DFT results

Co2YZr [P4/mmm, tetragonal] was studied in DFT-r2SCAN, where its stiffness matrix element C11 equals 202.6 GPa, its stiffness matrix element C12 equals 55.19 GPa, its stiffness matrix element C13 equals 53.66 GPa, its stiffness matrix element C33 equals 202.7 GPa, its stiffness matrix element C44 equals 53.03 GPa and its Poisson's ratio (Voigt–Reuss–Hill average) equals 0.250.
Within PET-MAD-S 1.6 (machine-learned potential), BrLu3O4 [P4/mmm, tetragonal] (remark: doubtful: the cell is unstable against strain in DFT) is found to have a stiffness matrix element C11 of 203.9 GPa, a stiffness matrix element C12 of 72.89 GPa, a stiffness matrix element C13 of 20.23 GPa, a stiffness matrix element C33 of 160.9 GPa and a stiffness matrix element C44 of -9.37 GPa.
Within rVV10, CClN [P4/nmm, tetragonal] is found to have a stiffness matrix element C11 of 8.67 GPa, a stiffness matrix element C12 of 10.70 GPa, a stiffness matrix element C13 of 3.34 GPa, a stiffness matrix element C33 of 65.57 GPa and a stiffness matrix element C44 of 4.28 GPa.
Within PET-MAD-S 1.6 (machine-learned potential), Ca2ZrTiN4 [P4mm] is found to have a stiffness matrix element C11 of 126.3 GPa, a stiffness matrix element C12 of 147.9 GPa, a stiffness matrix element C13 of 88.80 GPa, a stiffness matrix element C33 of 199.5 GPa and a stiffness matrix element C44 of 56.07 GPa.
Within PET-MAD-S 1.6 (machine-learned potential), Cl6HgSi [R-3, rhombohedral] is found to have a stiffness matrix element C11 of 41.90 GPa, a stiffness matrix element C12 of 26.85 GPa, a stiffness matrix element C13 of 22.93 GPa, a stiffness matrix element C33 of 70.36 GPa and a stiffness matrix element C44 of -1.77 GPa.
Within PET-OMat-S (machine-learned potential), Cu5Si4W [P4/mmm, tetragonal] (remark: doubtful: the cell is unstable against strain in DFT) is found to have a stiffness matrix element C11 of 100.7 GPa, a stiffness matrix element C12 of 185.1 GPa, a stiffness matrix element C13 of 106.6 GPa, a stiffness matrix element C33 of 236.6 GPa and a stiffness matrix element C44 of 22.11 GPa.
Within DFT-r2SCAN, O2PbV [R-3m, rhombohedral] (remark: doubtful: the cell is unstable against strain in DFT) is found to have a stiffness matrix element C11 of -435.2 GPa, a stiffness matrix element C12 of 811.9 GPa, a stiffness matrix element C13 of 48.34 GPa, a stiffness matrix element C33 of 274.8 GPa and a stiffness matrix element C44 of -25.63 GPa.
Ba2NbO6Tl [R-3, rhombohedral] was studied in MACE-MPA-0 (machine-learned potential), where its stiffness matrix element C11 equals 93.56 GPa, its stiffness matrix element C12 equals 186.1 GPa, its stiffness matrix element C13 equals 75.86 GPa, its stiffness matrix element C33 equals 174.7 GPa and its stiffness matrix element C44 equals 8.14 GPa.